Computed values

Crystal	System	Method	Remark	Result
gaseous SiMe(OSiH3)	name: methyl(siloxo)silicon	G0W0@ωB97X-D3(BJ)//ωB97X-D3(BJ)	not checked against measurements	negative of the energy of occupied level 9 relative to vacuum, counted from the highest, degenerate levels grouped 22.6 eV; negative of the energy of occupied level 10 relative to vacuum, counted from the highest, degenerate levels grouped 30.7 eV
gaseous CFCl2I	name: dichlorofluoroiodomethane	G0W0@ωB97X-D3(BJ)//ωB97X-D3(BJ)	not checked against measurements	negative of the energy of occupied level 9 relative to vacuum, counted from the highest, degenerate levels grouped 21.2 eV; negative of the energy of occupied level 10 relative to vacuum, counted from the highest, degenerate levels grouped 23.0 eV; negative of the energy of occupied level 11 relative to vacuum, counted from the highest, degenerate levels grouped 26.1 eV; negative of the energy of occupied level 12 relative to vacuum, counted from the highest, degenerate levels grouped 28.3 eV; negative of the energy of occupied level 13 relative to vacuum, counted from the highest, degenerate levels grouped 39.2 eV